formula & space group & system & method & remark & result \\
\hline
Au-Ag compound Au₃Ag & I4/mmm & - & SevenNet-0 (machine-learned potential) & - & second-order elastic constant C44 9.70 GPa; ν_VRH 0.461; vL (polycrystal) 2.901 km s⁻¹; shear sound speed (polycrystalline) 0.780 km s⁻¹; Debye temperature from elastic constants 100.9 K \\
V-Mo-Cr compound V₃Mo₂Cr₄ & P3̄m1 & - & r²SCAN+rVV10 & - & theoretical Eg 0.00 eV \\
W₃S₂Se₂Te₂ & P3m1 & pressure: 0.5 GPa & CAM-B3LYP & doubtful: the step to a band edge, which was taken from another method's bands, may not hold here & theoretical direct gap Eg,dir 4.560 eV \\
silver aluminum gallium oxide (Ag₂AlGaO₄) & R3̄m & - & LDA & - & mean atomic volume 11.1 A^3/atom \\
Pb₂MgSbBi & Cmc2₁ & - & GAM & doubtful: it relaxed to a cell whose proportions differ from the given one's by over 8% & mean atomic volume 32.9 A^3/atom \\
Ta-Ni compound TaNi₇ & P6̄m2 & - & r²SCAN & - & E_form -0.09 eV atom⁻¹ \\
alpha-Y₂Si₂O₇ & P1̄ & uniaxial [001] strain of +1%, laterally clamped & r²SCAN & - & average nearest-neighbour interatomic distance 1.735 Å; shortest Y–neighbor distance in the first coordination shell 2.196 Å; distance from Y to its farthest first-shell neighbor 2.838 Å \\
Ba2CaNAs & P4/mmm & - & r²SCAN & - & mean atomic volume 28.5 A^3/atom \\